Calculated properties

formula  space group  system  theory  remark  result
m-HfO2  -  substitutional Ni on the Hf site (Ni_Hf), net magnetization 2 μB (q = -2), 1 μB (q = -3)  HISS  a lower electronic state was found; the carrier changes its orbital on the way; one vibration describes it poorly; such barriers missed their lab check, and real ones can be far lower  classical electron trapping barrier from configuration-coordinate potential energy curves, defect charge -2 before capture 0.29 eV; Marcus-theory energy barrier to electron capture, initial charge -2 0.18 eV
hexagonal GaN  -  substitutional W on the Ga site (W_Ga), net magnetization 0 μB (q = +3), 1 μB (q = +2)  HSE06  from an extrapolated curve; such barriers missed their lab check, and real ones can be far lower  classical electron trapping barrier from configuration-coordinate potential energy curves, defect charge +3 before capture 0.55 eV
quartz (SiO2)  P3221  pair made of substitutional As on the Si site and a H interstitial defect (As_Si–H_i), total magnetic moment 1 μB for q = -1 and 0 μB for q = -2, metastable configuration at q = -2  r²SCAN  it has rearranged away from the named sites; one charge is never the lowest (negative U); the pair isn't bound at some charges; one vibration describes it poorly; one charge would lose its carrier to a band; such barriers missed their lab check, and real ones can be far lower  classical electron trapping barrier from configuration-coordinate potential energy curves, defect charge -1 before capture 0.46 eV; Marcus-theory energy barrier to electron capture, initial charge -1 0.39 eV
4H-SiC  P63mc  interstitial B, net spin 1 μB at charge +2 and 0 μB at charge +1  r²SCAN  such barriers missed their lab check, and real ones can be far lower  hole capture barrier Eb (classical, CCD, initial charge state q = +1) 0.11 eV; Marcus barrier for hole capture in charge state +1 0.15 eV
InGaZnO4  P2/m  Zn vacancy (V_Zn), cation-ordered structure, total magnetic moment 1 μB for q = +1 and 0 μB for q = 0  HISS  one charge is never the lowest (negative U); from an extrapolated curve; such barriers missed their lab check, and real ones can be far lower  hole capture barrier Eb (classical, CCD, initial charge state q = 0) 0.01 eV
β-Si3N4  P63/m  substitutional Hf on the Si site (Hf_Si), net magnetization 1 μB (q = -1), 0 μB (q = -2)  HSE06  such barriers missed their lab check, and real ones can be far lower  classical electron trapping barrier from configuration-coordinate potential energy curves, defect charge -1 before capture 0.07 eV; Marcus-theory energy barrier to electron capture, initial charge -1 0.08 eV; Marcus barrier for hole capture in charge state -2 2.33 eV
diamond cubic Si  Fd-3m  vacancy of Si next to interstitial Li, net spin 3 μB at charge 0 and 2 μB at charge -1  DD-r²SCAN  the spin is unsure; the carrier changes its orbital on the way; from an extrapolated curve; such barriers missed their lab check, and real ones can be far lower  classical electron trapping barrier from configuration-coordinate potential energy curves, defect charge 0 before capture 0.10 eV; hole capture barrier Eb (classical, CCD, initial charge state q = -1) 1.06 eV
β-Ga2O3  C2/m  Tc on Ga's site, on the Ga site with 6 O neighbours at a mean 2.00 Å, net spin 2 μB at charge +2 and 3 μB at charge +1  HISS  the carrier changes its orbital on the way; the host also self-traps holes; from an extrapolated curve; such barriers missed their lab check, and real ones can be far lower  hole capture barrier Eb (classical, CCD, initial charge state q = +1) 0.00 eV